DFT results

tetragonal ScRh$_{2}$PtB (P4/mmm)
functional: DFT (LDA)
electronic density of states near the Fermi level (within about 0.2 eV): 0.059 states/eV per atom

tetragonal SrMgPd$_{2}$Zn (I$\bar{4}$m2)
functional: TM
electronic density of states near the Fermi level (within about 0.2 eV): 0.369 states/eV per atom

orthorhombic BaAuGa$_{2}$ (Cmcm), on the lattice of BaCuGa2
functional: DFT (LDA)
electronic density of states near the Fermi level (within about 0.2 eV): 0.410 states/eV per atom

orthorhombic CaLaPt$_{2}$Si$_{4}$ (Amm2), on the lattice of CaLaNi2Si4
functional: DFT-PBEsol
electronic density of states near the Fermi level (within about 0.2 eV): 0.343 states/eV per atom
G$_{H}$: 65.42 GPa
Young's modulus E in the Hill approximation: 175.2 GPa
polycrystalline Poisson's ratio ν (Hill average): 0.339
isotropic aggregate V$_{P}$: 5.681 km s⁻¹
polycrystalline shear wave velocity: 2.803 km s⁻¹

kotulskite (PdTe), +2.25% shear strain between [1-100] and [0001]
functional: DFT-PBEsol
electronic density of states near the Fermi level (within about 0.2 eV): 0.493 states/eV per atom
mean Fermi velocity ⟨v$_{F}$⟩: 6.033 10⁵ m/s
energy difference ΔE with respect to the unstrained lattice: 0.689 meV atom⁻¹
shearing stress: 0.472 GPa

tetragonal SrCd$_{2}$InGe (I4mm)
functional: WC
electronic density of states near the Fermi level (within about 0.2 eV): 0.227 states/eV per atom

Sc3Pd2Sn4 (P-6)
functional: DFT-PBEsol
electronic density of states near the Fermi level (within about 0.2 eV): 0.745 states/eV per atom

monoclinic Hf$_{4}$Co$_{3}$Au (Pm), on the lattice of Hf4Pt3Au
functional: BEEF-vdW
electronic density of states near the Fermi level (within about 0.2 eV): 0.843 states/eV per atom

trigonal Co$_{3}$CuAg$_{4}$ (P3m1)
functional: DFT-HSE06
electronic density of states near the Fermi level (within about 0.2 eV): 0.284 states/eV per atom
spin polarization near E$_{F}$: -24.00 %
maximum site-projected spin moment: 2.244 μ_B

SnMoSSe3 (Pm)
functional: rVV10
electronic density of states near the Fermi level (within about 0.2 eV): 0.387 states/eV per atom

tetragonal CaMg$_{2}$AgSi (I4mm), on the lattice of BaMg2AgSi
functional: DFT-PBEsol
electronic density of states near the Fermi level (within about 0.2 eV): 0.428 states/eV per atom

Hf₃SSeTe₄ (P3m1), -0.8% biaxial strain in the (0001) plane
functional: mTASK
electronic density of states near the Fermi level (within about 0.2 eV): 0.097 states/eV per atom